DFT results

| Compound | Case | Theory | Remark | Result |
|---|---|---|---|---|
| α-cristobalite SiO2(101) with 4.9 single silanols per nm² | band of the bend of OH bonded to Ge (the lower in wavenumber of 2 such; one mode per cell) at the reacting site after the step Ge-O-H* + HfCl4 → Ge-O-HfCl3* + HCl (earlier: GeCl4 binds at O-H and loses Cl as HCl, then H2O replaces the grafted group's Cl with OH, releasing HCl (three times)), 1.6 nm² cell | PBEsol | such values missed their lab check in r2SCAN+rVV10; the product may have lower forms | harmonic frequency 929 cm⁻¹ |
| w-aluminium nitride | C atom occupying a N lattice site adjacent to H at an interstitial site (C_N–H_i), charge +4, C1 symmetry, local vibrational mode: the 2nd highest of 4, a bend or wag of H across its bond to C | PBEsol at r²SCAN's lattice | the structure may be metastable in r2SCAN | harmonic vibrational frequency 1289 cm⁻¹ |